DFT results

Crystal & Theory & Remark & Reaction energy (each species adsorbed separately) [eV] \\
\hline
dissociation of adsorbed cyclo[CH(SiI)CHCHCHCH] into adsorbed cyclo[CH(Si)CHCHCHCH] and adsorbed I on the Si-terminated (210) surface of HfSi (cell axes ordered b < c < a) & r2SCAN+rVV10//rev-vdW-DF2 & not checked against measurements & 0.27 \\